- α-Al2O3 (space group R-3c), interstitial Si, charge +2, no free-carrier scattering, averaged over directions: HSE06 (partly with r²SCAN force constants) + T-matrix and Boltzmann transport (remark: the same calculation in r2SCAN missed its lab check on dopants that give free carriers; the defect's scattering is probably a little low) number density of defects degrading the 300 K lattice thermal conductivity by 10% 1.6e+19 cm^-3, number density of defects degrading the 300 K lattice thermal conductivity by 50% 2.4e+20 cm^-3
- ZnTe (zinc telluride), As substitutional on Te (As(Te)), q = -1, without phonon-carrier scattering: HSE06 (partly with r²SCAN force constants) + T-matrix and Boltzmann transport (remark: the same calculation in r2SCAN missed its lab check on dopants that give free carriers; the defect's scattering is probably a little low) number density of defects degrading the 300 K lattice thermal conductivity by 10% 9.6e+19 cm^-3
- ZnInGaO4 (space group R3m), Ag on Ga's site, ordered model, neutral, averaged over directions: HSE06 (partly with r²SCAN force constants) + T-matrix and Boltzmann transport (remark: the same calculation in r2SCAN missed its lab check; the real, disordered material conducts heat much less well) number density of defects degrading the 300 K lattice thermal conductivity by 10% 3.4e+19 cm^-3, number density of defects degrading the 300 K lattice thermal conductivity by 50% 9.8e+20 cm^-3
- cubic BN (boron nitride) (space group F4̄3m), C interstitial defect (Cᵢ), q = -1, S = 1/2, no scattering by free electrons or holes: PBEsol (partly with r²SCAN force constants) + T-matrix and Boltzmann transport (remark: the same calculation in r2SCAN missed its lab check on dopants that give free carriers; the defect's scattering is probably a little low; leaves out scattering by the defect's spin or reorientation; from a small supercell, whose images affect the defect strongly) number density of defects degrading the 300 K lattice thermal conductivity by 10% 4.3e+18 cm^-3, number density of defects degrading the 300 K lattice thermal conductivity by 50% 6.8e+19 cm^-3
- GaSb (gallium antimonide), Co substitutional on Ga (Co(Ga)), defect charge -1, spin moment 3 μB, phonon-electron scattering not included: r²SCAN + T-matrix and Boltzmann transport (remark: this method missed its lab check on dopants that give free carriers; the defect's scattering is probably a little low; leaves out scattering by the defect's spin or reorientation) number density of defects degrading the 300 K lattice thermal conductivity by 10% 4.3e+19 cm^-3, number density of defects degrading the 300 K lattice thermal conductivity by 50% 6.5e+20 cm^-3
- InP (indium phosphide), Cl substitutional on P (Cl(P)), uncharged defect, chlorine relaxed away from the ideal site, effectively an interstitial with an adjacent vacancy: HSE06 (partly with r²SCAN force constants) + T-matrix and Boltzmann transport (remark: the same calculation in r2SCAN missed its lab check; rough, as an atom is too loosely held to be harmonic) number density of defects degrading the 300 K lattice thermal conductivity by 10% 4.3e+17 cm^-3, number density of defects degrading the 300 K lattice thermal conductivity by 50% 9.5e+18 cm^-3
- 4H-silicon carbide, Ru substitutional on Si (Ru(Si)), 4H polytype, Si(h) site, q = +1, 1 unpaired electron, no phonon-carrier scattering, directionally averaged: PBEsol (partly with r²SCAN force constants) + T-matrix and Boltzmann transport (remark: the same calculation in r2SCAN missed its lab check on dopants that give free carriers; the defect's scattering is probably a little low; leaves out scattering by the defect's spin or reorientation; rough, as its electronic state depends on the k-points; the force constants are rough; sensitive to a small gap between the defect's levels) number density of defects degrading the 300 K lattice thermal conductivity by 10% 1.1e+18 cm^-3, number density of defects degrading the 300 K lattice thermal conductivity by 50% 3.8e+19 cm^-3
- bixbyite In2O3 (space group Ia-3), Fe on In's site, S6-symmetric In site, charge +1, 4 unpaired electrons, no free-carrier scattering: PBEsol (partly with r²SCAN force constants) + T-matrix and Boltzmann transport (remark: the same calculation in r2SCAN missed its lab check on dopants that give free carriers; the defect's scattering is probably a little low; leaves out scattering by the defect's spin or reorientation; the change in the bonds probably reaches beyond the atoms calculated) number density of defects degrading the 300 K lattice thermal conductivity by 10% 7e+19 cm^-3
- GaN (gallium nitride), Fe interstitial defect (Feᵢ), charge state +1, 3 unpaired electrons, free-carrier scattering neglected, directionally averaged: r²SCAN + T-matrix and Boltzmann transport (remark: this method missed its lab check on dopants that give free carriers; the defect's scattering is probably a little low; leaves out scattering by the defect's spin or reorientation) number density of defects degrading the 300 K lattice thermal conductivity by 10% 4.8e+18 cm^-3, number density of defects degrading the 300 K lattice thermal conductivity by 50% 6.7e+19 cm^-3
- MgO (magnesium oxide), Bi substitutional on Mg (Bi(Mg)), q = +3, without phonon-carrier scattering: HSE06 (partly with r²SCAN force constants) + T-matrix and Boltzmann transport (remark: the same calculation in r2SCAN missed its lab check on dopants that give free carriers; the defect's scattering is probably a little low) number density of defects degrading the 300 K lattice thermal conductivity by 10% 1.2e+19 cm^-3, number density of defects degrading the 300 K lattice thermal conductivity by 50% 1.6e+20 cm^-3
- alpha-gallium oxide (space group R3̄c), Mg substitutional on Ga (Mg(Ga)), q = +1, w/o free-carrier scattering, directional avg.: HSE06 (partly with r²SCAN force constants) + T-matrix and Boltzmann transport (remark: the same calculation in r2SCAN missed its lab check on dopants that give free carriers; the defect's scattering is probably a little low) number density of defects degrading the 300 K lattice thermal conductivity by 10% 6.5e+19 cm^-3, number density of defects degrading the 300 K lattice thermal conductivity by 50% 9.9e+20 cm^-3